Calculated properties

Formula & Symmetry & Method & Remark & Result \\
\hline
Sr2AgBi2 & C2/m & r²SCAN+rVV10 & - & electrons per atom (filled shells, Ag 4d) 9.9; band centre from the Fermi level (filled shells, Ag 4d) -4.98 eV; electrons per atom (filled shells, Bi 6s) 1.8; band centre from the Fermi level (filled shells, Bi 6s) -10.92 eV; electrons per atom (filled shells, Bi 6p) 4.4; band centre from the Fermi level (filled shells, Bi 6p) -2.25 eV \\
triclinic MoH$_{5}$C$_{9}$O$_{3}$F$_{3}$ & P1, no. 1 & r²SCAN+rVV10 & - & mean electron mass 24.00 electron masses \\
orthorhombic CuNiSbSe$_{3}$ & P2$_{1}$2$_{1}$2$_{1}$, no. 19 & HSE06 & - & computed band gap 1.12 eV \\
triclinic C$_{28}$H$_{24}$CoN$_{4}$O$_{10}$ & P-1, no. 2 & r²SCAN+rVV10 & - & net moment 0.00 μB per atom \\
monoclinic Bi$_{2}$MgTiO$_{6}$ (bismuth magnesium titanate) & P2$_{1}$/c, no. 14 & HSE06 & - & computed least direct gap 3.58 eV; computed band gap with spin-orbit coupling 2.94 eV; computed least direct gap with spin-orbit coupling 3.18 eV \\
rubidium sodium aluminum chloride (Rb₂NaAlCl₆) & Fm3̄m & r²SCAN+rVV10 & - & volume 25.1 Å³ per atom \\
orthorhombic La$_{2}$YPt$_{2}$AgIn$_{3}$ & Amm2, no. 38 & r2SCAN & - & states at Fermi level with spin-orbit coupling 0.46 per eV per atom \\
TlCeVCl6 & P-31c & HSE06 & - & sizes of the largest moments within atomic spheres (V) 2.50 μB; sizes of the largest moments within atomic spheres (Ce) 0.99 μB \\
orthorhombic YbCmS$_{3}$ & Cmcm, no. 63 & r2SCAN & Two compounds that might be among its lowest competing phases, Yb11Cm4S22 (structure by analogy, space group C2/m, with 37 atoms in its primitive cell) and Yb3CmS6 (structure by analogy, space group P2_1/m, with 20 atoms in its primitive cell), went uncalculated, so the energy above the hull may be too low & energy above hull 28 meV/atom \\
K6PdF12 & R-3 & r2SCAN & - & magnetisation 0.065 T; spin polarisation at Fermi level -100 % \\
orthorhombic Y$_{4}$Pd$_{3}$Au & Pmm2, no. 25 & r2SCAN & - & nearest neighbours (Y–Pd) 2.89 Å; nearest neighbours (Pd–Au) 2.92 Å \\
Ag2Sn3I8 & C2/m & r²SCAN+rVV10 & - & band centre from the valence band top (filled shells, I 5p) -2.30 eV \\
C10H22N2O & C2/c & r²SCAN+rVV10 & - & distance to the next valence band 0.00 eV \\
Hf6ZnIn5 & Cmmm & r2SCAN & - & electrons per atom (filled shells, In 5p) 2.4; band centre from the Fermi level (filled shells, In 5p) -3.10 eV \\
orthorhombic SrCa$_{2}$NpN$_{4}$ & Imma, no. 74 & HSE06 & - & computed band gap 2.05 eV \\
monoclinic Fe$_{2}$CrCl$_{8}$ & Cm, no. 8 & r²SCAN+U+rVV10 & - & other spins edge below the valence band top 0.62 eV; other spins edge above the conduction band bottom 1.96 eV \\
tetragonal CaLaIr$_{4}$Ga$_{4}$ & P4/mmm, no. 123 & r2SCAN & - & shear modulus 54.0 GPa; Young's modulus 141 GPa; Poisson ratio 0.31; density 11 g/cm³; hydrostatic bulk modulus 122 GPa; universal anisotropy index 0.20 \\
Li2As & P-62c & r2SCAN & - & permittivity at 633 nm (ε1) 9.0; permittivity at 633 nm (ε2) 3.8 \\
tetragonal Ba$_{5}$AuBi$_{2}$O & P4/mmm, no. 123 & r²SCAN+rVV10 & - & computed band gap with spin-orbit coupling 0.00 eV \\
hexagonal Cs$_{6}$PbS$_{4}$ & P6$_{3}$mc, no. 186 & r²SCAN+rVV10 shifted to the HSE06 gap & - & refractive index at long wavelengths 2.07; electronic permittivity 4.29; refractive index at 589 nm 2.24; birefringence at long wavelengths 0.037; birefringence at 589 nm 0.090; onset of direct absorption at 1 per μm 2.53 eV \\
triclinic ordered Na$_{2.5}$Li$_{0.5}$CoCO$_{7}$P & P1, no. 1 & HSE06 & - & sizes of the largest moments within atomic spheres (Co) 2.63 μB \\
monoclinic LiSmO$_{2}$ & P2$_{1}$/c, no. 14 & r2SCAN & - & hole mass (at 39° from the normal to the bc plane) 0.76 m_e; hole mass (at 39° from c) 2.4 m_e; hole mass (along b) 7.1 m_e \\
monoclinic Sc$_{2}$Rh$_{2}$Ga$_{3}$ & C2/m, no. 12 & r2SCAN & - & colour CIELAB (L*) 74; colour CIELAB (a*) 2; colour CIELAB (b*) 1; colour CIELAB (C*) 2 \\
orthorhombic Cs$_{2}$VI$_{2}$Cl$_{4}$ & Immm, no. 71 & r²SCAN + SOC & - & orbital moments (spins along c, V) -0.072 μB; orbital moments (spins along c, I) 0.019 μB; orbital moments (spins along a, V) 0.000 μB; orbital moments (spins along a, I) 0.010 μB \\